Computed values

## hexagonal CaPtP [P$\bar{6}$m2, #187]
r2SCAN results
calculated density: 7.414 g/cm3
mean nearest-neighbour distance: 2.604 Å
a-axis lattice constant: 4.043 Å
unit cell dimension c: 4.211 Å
mean distance between the platinum site and the 3 closest atoms: 2.334 Å